DFT results

Formula & Space group & Case & Functional & Result \\
\hline
CaYAuSn & F$\bar{4}$3m & - & WC & average DOS within approximately ±0.4 eV of the Fermi level 0.426 states/eV per atom \\
La$_{2}$Rh$_{4}$GaSn$_{3}$ & C222 & substitutional Bi impurity at the Sn site (4-fold site), 1-in-9 replacement & hybrid DFT (HSE06) & average DOS within approximately ±0.4 eV of the Fermi level 0.506 states/eV per atom \\
Y$_{5}$Rh$_{2}$Pt & Fmmm & neutral Y-on-Rh antisite, supercell of 32 atoms & DFT-PBEsol & average DOS within approximately ±0.4 eV of the Fermi level 0.986 states/eV per atom \\
Ti$_{2}$NAs & P6$_{3}$/mmc & neutral Ti vacancy defect, supercell of 32 atoms & DFT-PBEsol & average DOS within approximately ±0.4 eV of the Fermi level 0.480 states/eV per atom \\
NiCu$_{4}$ & I4/mmm & neutral Ni vacancy defect, supercell of 25 atoms & DFT (r2SCAN) & average DOS within approximately ±0.4 eV of the Fermi level 0.487 states/eV per atom; spin polarization near E$_{F}$ -18.00 %; largest local magnetic moment (spin contribution) 0.265 μ_B \\
CaRh$_{2}$GaSi & P4/nmm & substitutional Tl impurity at the Ga site, 1-in-6 replacement & hybrid DFT (HSE06) & average DOS within approximately ±0.4 eV of the Fermi level 0.283 states/eV per atom \\
Sr$_{3}$Ir$_{2}$Ga$_{4}$ & C2/m & - & SG4 & average DOS within approximately ±0.4 eV of the Fermi level 0.606 states/eV per atom \\
VCr$_{2}$AlB$_{4}$ & Pmmm & substitutional Mn impurity at the Cr site, 1-in-8 replacement & MS-B86bl & average DOS within approximately ±0.4 eV of the Fermi level 0.370 states/eV per atom \\
orthorhombic TiPd martensite & - & substitutional Co impurity at the Pd site, 25% Co-doped & DFT-PBEsol & average DOS within approximately ±0.4 eV of the Fermi level 1.132 states/eV per atom \\
Mg2Pt9Sb & P4/mmm & Cd substituting for Mg, 1 in 8 & DFT (r2SCAN) & average DOS within approximately ±0.4 eV of the Fermi level 0.595 states/eV per atom \\
TaPd$_{6}$Cu$_{5}$ & Cmmm & - & optB88-vdW & average DOS within approximately ±0.4 eV of the Fermi level 0.356 states/eV per atom \\
Cr (chromium) & Im$\bar{3}$m & Cu on a lattice site, 1-in-32 replacement & DFT-PBEsol & average DOS within approximately ±0.4 eV of the Fermi level 0.779 states/eV per atom \\
Hf$_{2}$Ir$_{2}$Co$_{2}$InGa & P$\bar{4}$m2 & - & DFT-PBEsol & average DOS within approximately ±0.4 eV of the Fermi level 0.472 states/eV per atom; spin polarization near E$_{F}$ 23.10 %; largest local magnetic moment (spin contribution) 0.945 μ_B \\
PtNi$_{4}$CuAl$_{6}$ & P4mm & neutral Ni vacancy defect (site 3 of 4), supercell of 24 atoms & DFT (r2SCAN) & average DOS within approximately ±0.4 eV of the Fermi level 0.339 states/eV per atom \\
Sc$_{4}$CuC$_{2}$Sb & P$\bar{6}$m2 & substitutional Ga impurity at the Sb site, 1-in-4 replacement & hybrid DFT (HSE06) & average DOS within approximately ±0.4 eV of the Fermi level 0.402 states/eV per atom \\
La$_{7}$In & Fm$\bar{3}$m & - & DFT (LDA) & average DOS within approximately ±0.4 eV of the Fermi level 1.311 states/eV per atom \\